OFR2 predicts that HfTi2In (P4/mmm) has an electronic DOS in a window of about ±0.4 eV centered on the Fermi energy of 1.192 states/eV per atom. rVV10 gives a Tl_Sn center in α-tin monoxide (1 in 16) an electronic DOS in a window of about ±0.4 eV centered on the Fermi energy of 0.100 states/eV per atom. rev-vdW-DF2 predicts that L12 VCo3 has an electronic DOS in a window of about ±0.4 eV centered on the Fermi energy of 0.978 states/eV per atom. DFT (LDA) predicts that Au7AgIn6Sn2 (Pmm2, no. 25) has an electronic DOS in a window of about ±0.4 eV centered on the Fermi energy of 0.322 states/eV per atom. DFT-PBEsol predicts that V substituting for Ta (site 2 of 3) in Ta6Mo (I4/mmm) (1 in 30) has an electronic DOS in a window of about ±0.4 eV centered on the Fermi energy of 1.172 states/eV per atom. vdW-DF-C09 gives a Mg_In^× center in MgIr2In (Fm-3m, no. 225) (32-atom cell) an electronic DOS in a window of about ±0.4 eV centered on the Fermi energy of 0.447 states/eV per atom. hybrid DFT (HSE06) gives a Pb_In center in ZrZnInAl (Pmmm, no. 47) (1 in 8) an electronic DOS in a window of about ±0.4 eV centered on the Fermi energy of 0.234 states/eV per atom. vdW-DF2 predicts that a Mo_Nb center in WC-type niobium nitride (1 in 18) has an electronic DOS in a window of about ±0.4 eV centered on the Fermi energy of 0.109 states/eV per atom. DFT (r2SCAN) gives TmC3O6H3 (R3m) an electronic DOS in a window of about ±0.4 eV centered on the Fermi energy of 0.242 states/eV per atom, a degree of spin polarisation around EF of -99.84 % and a largest atomic spin magnetic moment of 1.937 μ_B. DFT (r2SCAN) gives a Ru_Pt center in L12 CrPt3 (1 in 24) (remark: doubtful) an electronic DOS in a window of about ±0.4 eV centered on the Fermi energy of 1.038 states/eV per atom, a degree of spin polarisation around EF of 45.80 %, a net spin magnetisation per cell of 21.88 μ_B and a largest atomic spin magnetic moment of 3.188 μ_B. DFT (LDA) gives a Pb_Mg center in Ba4Mg3 (Cmmm, no. 65) (1 in 12) an electronic DOS in a window of about ±0.4 eV centered on the Fermi energy of 1.154 states/eV per atom. DFT (r2SCAN) gives a Vac_Ti^× center in TiPt6In (P4/mmm, no. 123) (32-atom cell) an electronic DOS in a window of about ±0.4 eV centered on the Fermi energy of 0.606 states/eV per atom. DFT-PBEsol gives a Cr_Mn center in TiTaMn4 (F-43m, no. 216) (1 in 16) an electronic DOS in a window of about ±0.4 eV centered on the Fermi energy of 1.349 states/eV per atom, a degree of spin polarisation around EF of 8.02 %, a net spin magnetisation per cell of 7.841 μ_B and a largest atomic spin magnetic moment of 0.622 μ_B. DFT-PBEsol gives a Vac_N^× center (next to 3 Hf and 1 Ti) in HfTiN2 (R3m, no. 160) (28-atom cell) an electronic DOS in a window of about ±0.4 eV centered on the Fermi energy of 0.432 states/eV per atom. DFT-PBEsol predicts that a Li_Mg center (8-fold site) in Mg4Au5Cu (P4/mmm, no. 123) (1 in 16) has an electronic DOS in a window of about ±0.4 eV centered on the Fermi energy of 0.270 states/eV per atom. HISS gives NbTi3O8 (C2/m) an electronic DOS in a window of about ±0.4 eV centered on the Fermi energy of 0.367 states/eV per atom.